Calculated properties

Crystal & Space group & Functional & net spin moment [Bohr magnetons per atom] \\
\hline
RhVTa$_5$Sb & No. 25 & PBEsol+SOC & 0.07 \\